Simulation summary

Compound	Space group	Case	Functional	Remark	Total magnetic moment per atom [μB per atom]
Mn6Ta5Hf(010) surface	Cmmm	19.4 Å thin film	r²SCAN	-	0.23
AmCl3	P63/m	(0001) surface, 6.2 Å film	LDA+U	-	1.50
FeCoNi3	I4mm	(100) surface, 3.7 Å film	GGA-PBEsol	-	1.36
PdMo2V3(101) surface	P4/mmm	8.7 Å thin film	GGA-PBEsol	-	0.18
Ni5PtCoFe3	Pm	-	TASK	-	1.48
AlNiPt2Co2	-	thin (010)-oriented layer, thickness ≈ 7 Å, indices referred to the ordered cell	LDA	-	0.63
Cu2Au8Mn	-	thin (110)-oriented layer, thickness ≈ 8 Å, indices referred to the ordered cell	HSE	-	0.43
NiCo3(100) surface	I4/mmm	7.0 Å thin film	HSE	-	1.67
Co2Cu2Ag3Al	P4mm	-	LDA	-	0.20
Mn2SrF6	P-31m	-	HSE	-	1.11
ZnAgCr4Te8	F-43m	-	WC	-	0.82
Ni5Pt(101) surface	P4/mmm	12.5 Å thin film	r²SCAN+rVV10	-	0.71
V2Sn2S5Se3	Cm	-	rVV10	-	0.06
Pd2NpGe2	I4/mmm	-	LDA	-	0.76
SnNiMn(11-20) surface	P6_3/mmc	8.6 Å thin film	rMS-RPBEl	-	1.41
CuCoRu2(11-20) surface	P-6m2	6.5 Å thin film	LDA	-	0.43
La3Co3Sb	P63/m	(0001) surface, 4.2 Å film	r²SCAN	-	0.00
Zn2Co3Nb2(0001) surface	R-3m	19.0 Å thin film	GGA-PBEsol	-	0.09
PtCo2Ir(11-20) surface	R-3m	7.9 Å thin film	r²SCAN	-	1.28
Al2PdFe2B2	Cmmm	-	r²SCAN	-	0.44
Tl2ReCl2Br4	C2/m	(110) surface, 5.7 Å film	HISS	not the ground state	0.33
CrLaS3(001) surface	Pnma	6.5 Å thin film	HISS	-	0.60
AlGa2Mn3	Cmmm	-	LDA	-	1.22
FeNi4Al	C2/m	(100) surface, 3.8 Å film	r²SCAN	-	0.90
Ti2Fe3Pt4	C2/m	(001) surface, 15.3 Å film	HSE	-	1.11
V3CrPt12	Im-3m	-	SCAN+rVV10	-	0.47
CrN2(11-20) surface	P-6m2	9.4 Å thin film	r²SCAN	doubtful	0.19
ZrCrAlC	P-6m2	(11-20) surface, 6.1 Å film	GGA-PBEsol	-	0.27
RhPt2	-	(001) film, about 12 Å thick, with Ni for the outermost Pt	GGA-PBEsol	-	0.30
MnTl2Cl2Br4	I4/mmm	-	GGA-PBEsol	-	0.33
AlPtCoMn(110) surface	F-43m	6.3 Å thin film	GGA-PBEsol	-	1.18
AuPd8Fe2	-	thin (001)-oriented layer, thickness ≈ 12 Å, indices referred to the ordered cell, Pt substituted for the outermost Pd	r²SCAN	-	0.85